Simulation summary

Calculations on orthorhombic SnGeO4 [Pmn21] (biaxially strained by -0.8% in the (001) plane) with PET-OMat-S (machine-learned potential) yield an energy relative to the unstrained cell of 1.355 meV/atom and a mean in-plane stress, positive in tension of -2.459 GPa.
Calculations on 3C-carborundum [F-43m] (+1.2% [110] uniaxial strain) with r2SCAN yield an energy relative to the unstrained cell of 2.196 meV/atom and a uniaxial stress, positive in tension of 5.713 GPa.